{"compound": "a 5-atom Al cluster on α-cristobalite SiO2(101) with 4.9 single silanols per nm²", "system": "lowest flat-lying form", "method": "r2SCAN+rVV10", "remark": "may include a change of the surface itself", "min. d(Al–Al), intracluster [Å]": 2.46, "shortest distance to a surface O atom [Å]": 2.03, "net spin magnetisation of the cluster by Hirshfeld partitioning [μB]": 0.9, "cluster–support adhesion energy, E_adh (gas-phase cluster fixed in the adsorbed geometry as reference, positive for binding) [eV]": 1.20}
{"compound": "TiSi2", "space_group": "Fddd", "system": "substitutional manganese impurity at the titanium site (Mn(Ti))", "method": "r²SCAN", "remark": "not checked against measurements", "Mn impurity formation energy, referenced to bulk Mn and bulk Ti [eV]": 1.44}
{"compound": "charge-compensated Gd/Ce co-doped polar orthorhombic ZrO2 (Pca2_1) with Gd on 6.25% and Ce on 3.12% of cation sites and vacancies on 1.56% of O sites", "system": "stress-free, one Zr29Gd2CeO63 SQS, most favourable unconstrained ferroelectric reversal path identified in a cell of 32 f.u.", "method": "GGA-PBEsol", "remark": "not checked against measurements", "polarisation switching barrier [meV per formula unit]": 26.3}
{"compound": "monoclinic HfO2", "space_group": "P2_1/c", "system": "substitutional tungsten impurity at the hafnium site (W(Hf)), spin-polarized, total moment 1 μB at charge state +1 and 2 μB at charge state 0", "method": "r²SCAN", "remark": "such values missed their lab check", "spectral width of the emission at T = 0 K (e⁻ capture, initial q = +1) [eV]": 0.52}
{"compound": "amorphous In-Ga-Zn oxide (In:Ga:Zn = 2:1:2)", "system": "In atom (bonded to 5 O; 3.99 Å from the defect) at an O vacancy (charge +2; the missing O was bonded to 3 In; nearest metals In at 2.2 Å, In at 2.9 Å, In at 3.0 Å, Zn at 3.1 Å and Ga at 3.6 Å)", "method": "HSE06 on r2SCAN geometries", "remark": "such values missed their lab check, which had only other elements; a learned potential made the glass", "¹¹⁵In quadrupolar coupling constant C_Q [MHz]": -355}
{"compound": "amorphous 2:2:1 indium-gallium-zinc oxide", "system": "In atom (with a share of the trapped electrons; neighbours O at 2.11, 2.17 and 2.19 Å; nearest metal In at 2.91 Å; 3.69 Å from the defect) at interstitial H (charge -1; as a hydroxyl; nearest metals Zn at 2.5 Å, Ga at 2.5 Å, In at 2.8 Å, Zn at 2.8 Å and In at 3.0 Å)", "method": "HSE06 on r2SCAN geometries", "remark": "such values missed their lab check, which had only other elements; a learned potential made the glass; metals trap two of the electrons, and in HSE06 such forms are almost never as stable as charge +1", "¹¹⁵In quadrupolar coupling constant C_Q [MHz]": 282, "quadrupolar asymmetry parameter ηQ": 0.33}
{"compound": "a-InGaZnO4 obtained at a quenching rate of 270 K ps⁻¹", "system": "Zn atom (with a share of the trapped electrons; neighbours O at 1.91, 1.94 and 2.07 Å; nearest metal In at 2.66 Å; 1.99 Å from the defect) at an O vacancy holding one H (charge -1; as H on metal; the missing O was bonded to 1 In and 3 Zn; nearest metals In at 1.6 Å, In at 1.8 Å, Zn at 2.0 Å, Zn at 3.6 Å and In at 3.9 Å)", "method": "r2SCAN ΔSCF", "remark": "not checked against measurements; a learned potential made the glass; metals trap two of the electrons, and in HSE06 such forms are almost never as stable as charge +1; includes a lasting rearrangement of the glass; without the cell's charged background, about 0.2 eV higher per unit of positive charge", "zinc 2p core-level binding energy minus its mean value in the film without defects [eV]": 0.54}
{"compound": "aqueous-phase attack of the HF2⁻ ion that cleaves the Si–N bond of Si(NH2)F2-N(SiH3)2 (a cluster representing silicon nitride)", "system": "microsolvated by 3 extra waters, 1 mol/L etchant, associative route", "method": "ωB97M-V/SMD//B3LYP-D4", "remark": "this method missed its lab check; probably overstates the barrier, as another protonated group would leave first; ωB97M-V's Si-N barriers are far below those from measured etch rates", "largest free energy barrier at 25 °C measured from the reactants or any preceding on- or off-pathway minimum [kJ mol⁻¹]": 71.8, "log10 of the pseudo-first-order Eyring rate constant per bond in s⁻¹ at 25 °C and 1 mol/L etchant": 0.2}
{"compound": "tetragonal SrTiO3", "space_group": "I4/mcm", "system": "vacancy of Sr, charge -1, spin 1/2, about C1 symmetry, nucleus: O with 2 Ti at 1.88 to 2.07 Å and 2 Sr at 2.65 to 2.71 Å, 2.74 Å from the atom with the most spin, mean of 2 alike", "method": "r2SCAN on HSE06 geometries", "remark": "this charge is never the stable one; some of the distortion may be the host's own; in a test radical the isotropic part was over 25% off the all-electron value", "¹⁷O A_iso [MHz]": -5.21, "b(¹⁷O) in A∥ = a + 2b [MHz]": -5.91}
{"compound": "single indium adatom on suspended monolayer GaS without defects", "method": "r2SCAN+rVV10", "remark": "this method missed its lab check", "adsorption energy at the most stable site, relative to the isolated atom (positive = bound) [eV]": 0.80, "energy at the penetration transition state, referenced to the free atom [eV]": 2.12, "energy relative to bulk In at its deepest site [eV]": 1.85, "transition-state energy of through-layer migration, bulk indium as reference [eV]": 4.76}
{"compound": "amorphous 4:1:1 indium-gallium-zinc oxide", "system": "O atom (bonded to 2 In, 1 Ga and 1 Zn at 2.00 to 2.28 Å), defect-free quenched configuration #4", "method": "LAK on r2SCAN geometries", "remark": "such values missed their lab check; a learned potential made the glass; the sign means little, as η is near 1", "¹⁷O QCC (C_Q) [MHz]": -4.02}
{"compound": "one Ta adatom on free-standing monolayer 1H-MoS2 with one Mo replaced by Nb", "method": "r2SCAN+rVV10", "remark": "this method missed its lab check", "energy at the penetration transition state, referenced to the free atom [eV]": -2.62, "transition-state energy of through-layer migration, bulk tantalum as reference [eV]": 5.68, "energy at the through-sheet saddle point with respect to an adatom on the defect-free sheet [eV]": 0.50}
{"compound": "aqueous complexation reaction [In(H2O)6]³⁺ + I⁻ = [InI(H2O)5]²⁺ + H2O", "method": "r2SCAN-D4/SMD//B3LYP-D4 with 12 explicit outer waters", "remark": "the same calculation in ωB97M-V/SMD missed its lab check; the method's mean absolute error on like measurements is 1.9 log units", "common logarithm of the equilibrium binding constant at 25 °C": 2.2}
{"compound": "a free-standing (001) film of 6 cation layers cut from polar orthorhombic (Pca21) Hf0.5Zr0.5O2", "system": "polar axis c, Hf and Zr in alternate planes, with 1 × (O added as a peroxide) on each face per 26 Å² cell, faces named by its polarization as cut", "method": "r2SCAN+rVV10", "remark": "not checked against measurements; the film left that phase as it relaxed, and what it became depends on the search", "mean bond length of peroxide O bound to 2 cations (at the polarization's negative face) [Å]": 2.20, "mean Bader charge of peroxide O bound to 2 cations (at the polarization's negative face) [e]": -0.69}
{"compound": "phosphorus–platinum neutral-atom pair in isolation", "system": "lowest-lying state found, classical elastic scattering, repulsive part of the interaction, vs. relative kinetic energy", "method": "scalar-relativistic CCSD(T)", "remark": "not checked against measurements", "diffusion cross section at 100 eV [Å²]": 3.95, "diffusion cross section at 300 eV [Å²]": 2.53, "diffusion cross section at 1000 eV [Å²]": 1.35}
{"compound": "amorphous 1:4:1 indium-gallium-zinc oxide", "system": "O atom (bonded to 3 Ga; 3.18 Å from the defect) at interstitial H (charge -1; as H on metal; nearest metals Ga at 1.6 Å, Ga at 2.5 Å, In at 2.7 Å, Ga at 2.9 Å and Ga at 3.4 Å)", "method": "LAK on r2SCAN geometries", "remark": "such values missed their lab check; a learned potential made the glass; usually not the lowest form at this charge", "¹⁷O QCC (C_Q) [MHz]": 5.00}
{"compound": "β-Ga2O3", "space_group": "C2/m", "system": "Fe on Ga's site, octahedral Ga site, neutral, 5 unpaired electrons, 1e20 defects/cm³, averaged over directions", "method": "r2SCAN + T-matrix and Boltzmann transport", "remark": "this method missed its lab check; leaves out scattering by the defect's spin or reorientation; the change in the bonds probably reaches beyond the atoms calculated", "lattice thermal conductivity κL at 300 K in the mass-only approximation for defect scattering [W/(m·K)]": 18.7, "κ_lat at 300 K with the defect modeled as a pure force-constant perturbation [W/(m·K)]": 18.6}
{"compound": "GB self-diffusion in fcc-Cu along the Σ9(114)[1-10] STGB", "method": "RPBE", "remark": "the same calculation in r2SCAN missed its lab check", "Cu monovacancy formation energy [eV]": 0.75, "E^f_SIA (Cu) [eV]": 1.53}
{"compound": "Si-terminated PtSi(011) slab (axes b < a < c) carrying adsorbed CH2NCH2", "method": "optB88-vdW//rev-vdW-DF2", "remark": "the same calculation in rev-vdW-DF2 missed its lab check", "E_f [CH4(g)/NH3(g)/H2(g) reference] [eV]": 2.10}
{"compound": "zinc-blende AlP", "space_group": "F-43m", "system": "Y on Al's site, neutral", "method": "HSE06 (partly with r2SCAN force constants) + T-matrix", "remark": "not checked against measurements; from a small supercell, whose images affect the defect strongly", "resonant frequency of phonon–defect scattering [THz]": 2.0}
{"compound": "Al", "space_group": "Fm-3m", "system": "cleavage fracture on a (111) plane decorated with Mo_Al substitutional defects, Mo areal density 3.63 nm⁻², i.e. 1 per 4 in-plane primitive cells, uncharged cell, interlayer spacing 2.30 Å at the cut", "method": "r²SCAN", "traction at a rigid opening displacement of 0.25 Å [GPa]": 12.9, "traction at a rigid opening displacement of 0.45 Å [GPa]": 16.2, "traction at a rigid opening displacement of 0.51 Å [GPa]": 16.4, "traction at a rigid opening displacement of 0.65 Å [GPa]": 15.8, "traction at a rigid opening displacement of 0.9 Å [GPa]": 12.8, "traction at a rigid opening displacement of 1.4 Å [GPa]": 7.40}
{"compound": "additional H atom in a-Ti60Ni40", "system": "single cell, lowest-energy site, Ti neighbors at 1.88, 1.90, 1.92 and 1.93 Å", "method": "r²SCAN", "remark": "a learned potential made the glass", "AIM charge of H [e]": -0.83, "approximate volume change per added H atom [Å³]": 2.2, "change in the cell's magnetic moment on adding H [μB]": 0.15, "maximum host-atom displacement d_max (found for titanium) [Å]": 0.08}
{"compound": "gaseous AlCpH⁻", "system": "singlet, rearranged, anion of: (cyclopentadienyl)hydridoaluminium", "method": "ωB97X-D3(BJ)", "zero point energy (ZPE) [eV]": 2.379}
{"compound": "bond cleavage in Mo(NH2)(OH)* yielding MoO(NH2)* and H* on the Mo/N-terminated (001) facet of β-phase Mo2N", "method": "RPBE//rev-vdW-DF2", "remark": "this method puts whole depositions too far uphill; the program warned about an electronic state", "ΔE of reaction with adsorbates at infinite separation [eV]": -0.70}
{"compound": "4H-SiC", "system": "pair made of a native carbon interstitial and a nitrogen interstitial (C(i)–N(i)), 4H polytype, charge 0, spin 1/2, about C1 symmetry, nucleus: C with 1 N at 1.43 Å, 1 C at 1.50 Å and 2 Si at 1.84 to 1.85 Å, 1.5 Å from the atom with the most spin", "method": "PBEsol on HSE06 geometries", "remark": "this charge is never the stable one", "isotropic ¹³C hyperfine coupling constant [MHz]": -12.3, "anisotropic ¹³C HFC A_aniso (A∥ = A_iso + 2A_aniso) [MHz]": 6.35, "∫(ρ↑ − ρ↓) dV over the atom's Voronoi cell [electrons]": 0.059}
{"compound": "near-interface regular Al–O bond, a-Al2O3 on a-In3GaZn2O8", "system": "0.0 Å into the amorphous Al2O3 from interface 1, total charge 0, reaction: among the atoms of Al-O + HF, a step that breaks Zn-O, Zn-O, O-H, O-Al and Al-O and forms Ga-O, Zn-O, Zn-O, Zn-O, O-H and Al-O", "method": "RPBE", "remark": "one path at one site in one model; a more direct path may be much lower; may include a change elsewhere in the stack; not checked against measurements", "Ea,fwd [eV]": 0.62, "reverse reaction barrier [eV]": 0.76}
{"compound": "monoclinic ZrO2", "system": "oxygen vacancy defect (Vac(O)), O site in a shell of 4 Zr, mean radius 2.21 Å, charge states +1 and 0 with net moments of 1 μB and 0 μB respectively, the +1 state being metastable", "method": "HSE", "remark": "such values missed their lab check", "spectral width of the emission at T = 0 K (e⁻ capture, initial q = +1) [eV]": 0.49}
{"compound": "amorphous Ga-Zn oxide (Ga:Zn = 2:1)", "system": "random atom, defect-free", "method": "r2SCAN ΔSCF", "remark": "not checked against measurements; a learned potential made the glass", "XPS binding-energy shift of O 1s from the oxygen average in the defect-free film (highest value among 16 sites) [eV]": 0.54, "1σ spread of the O 1s core-level binding-energy shift over 16 sites [eV]": 0.40, "site-averaged oxygen 1s core-electron binding energy shift (ΔCEBE) for the 8 sites bonded to 2 gallium and 1 zinc atoms, relative to the oxygen mean in the defect-free film [eV]": -0.14, "site-averaged oxygen 1s core-electron binding energy shift (ΔCEBE) for the 3 sites bonded to 1 gallium and 2 zinc atoms, relative to the oxygen mean in the defect-free film [eV]": -0.46, "mean Zn 2p core-level binding-energy shift over 4 sites (relative to the Zn mean in the defect-free film) [eV]": -0.05, "ΔBE(Zn 2p) relative to the Zn mean in the defect-free film (min of 4 sites) [eV]": -0.14}
{"compound": "diamond-cubic Ge", "system": "substitutional yttrium (Y(Ge)), off-centre Y configuration with q = -1, phonon–electron scattering omitted", "method": "PBEsol (partly with r2SCAN force constants) + T-matrix and Boltzmann transport", "remark": "the same calculation in r2SCAN missed its lab check on dopants that give free carriers; from a small supercell, whose images affect the defect strongly; the host's gap nearly or wholly closes in this functional; rough, as an atom is too loosely held to be harmonic; rough, as it relaxed to another structure than r2SCAN's; that move may be an artifact of one k-point; rough, as its distortion may be an artifact of one k-point", "defect concentration giving ΔκL/κL,0 = −10% at 300 K [per cm³]": 1.6e+18, "defect concentration giving ΔκL/κL,0 = −50% at 300 K [per cm³]": 3.2e+19}
{"compound": "NH2 adsorbed on the Al/Ni-terminated NiAl(110) surface", "method": "r2SCAN+rVV10//rev-vdW-DF2", "remark": "the same calculation in rev-vdW-DF2 missed its lab check", "E_f (vs. NH3(g), H2(g)) [eV]": -0.46}
{"compound": "dissociative electron attachment to gas-phase BH2(NCO) yielding BH(NCO)⁻ + H", "method": "ωB97M-V//ωB97X-D3(BJ)", "remark": "not checked against measurements; a ground state's spin is unsure", "0 K thermochemical threshold energy [eV]": 3.73}
{"compound": "NiSi", "space_group": "Pnma", "system": "vacancy-mediated zinc diffusion, Si-substitutional, in a pair with V_Si, axes chosen so that c > a > b", "method": "r²SCAN", "Bader atomic charge of zinc in the transition-state configuration [e]": 0.32, "transition-state zinc magnetic moment [μB]": 0.0, "saddle-point relaxation volume [Å³]": 0.4, "d_min(Zn-Ni) at the TS [Å]": 2.35, "d_min(Zn-Si) at the TS [Å]": 2.51}